Calculated properties

PBEsol on HSE06 geometries run on A-La₂O₃, carbon substitutional on lanthanum, charge +3, spin 1, about C1 symmetry, nucleus: La with 7 O at 2.35 to 2.77 Å, 2.77 Å from the atom with the most spin (remark: a lower, rearranged state exists; not fully relaxed; the isotropic part lacks core polarization) finished: A_iso(¹³⁹La) = -8.20 MHz, axial component T of the ¹³⁹La A-tensor (A∥ = a_iso + 2T) = 0.53 MHz